Calculated properties

the gas-phase silylation Rh(EtCp)(CO)2 + SiH4 → Rh(SiH3)(CO)2 + EtCpH (EtCpH: 1-ethylcyclopentadiene) was studied in ωB97X-D3(BJ), where its Rh-Si distance (new bond, first product) equals 2.29 Å, its Mayer bond order between the newly bonded Rh and Si atoms in the first product equals 1.06, its Hirshfeld charge q(Rh) in the first product equals 0.07 e, its H–C internuclear separation for the new bond in the second-listed product equals 1.11 Å and its Mayer bond order between the newly bonded H and C atoms in the second product equals 0.92. the entrance complex for the RhCl2 + SiCl4 abstraction channel of the gas-phase RhCl3 + SiCl3 reaction (S = 1/2) was studied in ωB97X-D3(BJ), where its d(Rh–Si) of the additional bond between the reactants equals 2.27 Å, its Rh-Si Mayer bond order (extra bond between the reactants) equals 0.96, its net Hirshfeld charge on the first reactant moiety equals -0.06 e and its fragment spin population of reactant 1 equals 1.03.